At the r2SCAN level, HfO6Si2 (C2/c, no. 15) shows an energy above hull of 50 meV/atom, a cohesive energy of 6.90 eV/atom, a density of 4.82 g/cm³ and a formation energy with spin-orbit coupling of -3.256 eV/atom.

According to r2SCAN, CdHg2S4Zn (I-42m, no. 121) has an energy above hull of 24 meV/atom, a cohesive energy of 2.45 eV/atom, a density of 6.10 g/cm³ and a formation energy with spin-orbit coupling of -0.551 eV/atom.

According to r2SCAN+rVV10, Cd4HgS5 (R3m, no. 160) has an energy above hull of 12 meV/atom, a cohesive energy of 2.81 eV/atom, a density of 5.35 g/cm³ and a formation energy with spin-orbit coupling of -0.667 eV/atom. As measured, Cd4HgS5 (phase not stated) has a density of 5.492 g/cm³ (orthorhombic, X-ray density from lattice parameters).

At the r2SCAN level, orthorhombic lithium titanyl phosphate shows an energy above hull of 0.0 meV/atom, a cohesive energy of 5.82 eV/atom and a density of 3.23 g/cm³.

According to r2SCAN+U, O6Sr2TaV (I4/m, no. 87) has an energy above hull of 0.0 meV/atom, a density of 6.71 g/cm³ and a formation energy with spin-orbit coupling of -3.247 eV/atom.

According to r2SCAN, O12SeY6 (R-3, no. 148) has an energy above hull of 8 meV/atom, a cohesive energy of 6.47 eV/atom and a density of 5.33 g/cm³.

According to r2SCAN, HgO2Sr (R-3m, no. 166) has an energy above hull of 0.0 meV/atom, a cohesive energy of 3.84 eV/atom, a density of 6.58 g/cm³ and a formation energy with spin-orbit coupling of -1.864 eV/atom.

At the r2SCAN+U+rVV10 level, Bi3Mn4O12(NO3) (P312) shows an energy above hull of 0.0 meV/atom, a density of 6.58 g/cm³ and a formation energy with spin-orbit coupling of -1.472 eV/atom.

At the r2SCAN level, Ga2GeO5 (Cmcm, no. 63) shows an energy above hull of 56 meV/atom, a cohesive energy of 4.90 eV/atom and a density of 5.67 g/cm³. In the lab, Ga2GeO5 (Pnnm) shows a density of 4.98 g/cm³.

According to r2SCAN, sodium tetratungstate (C2/m, no. 12) has an energy above hull of 6 meV/atom, a cohesive energy of 6.06 eV/atom, a density of 6.29 g/cm³ and a formation energy with spin-orbit coupling of -2.315 eV/atom. Measurements on Na2W4O13 (P-1) find a formation enthalpy of -4311 kJ/mol, or -2.352 eV/atom.

According to r2SCAN+U, CrF6InSc (C2, no. 5) has an energy above hull of 119 meV/atom and a density of 3.40 g/cm³.

At the r2SCAN level, lithium tetrafluoroaurate (C2/c, no. 15) shows an energy above hull of 0.0 meV/atom, a cohesive energy of 3.34 eV/atom, a density of 6.05 g/cm³ and a formation energy with spin-orbit coupling of -1.937 eV/atom.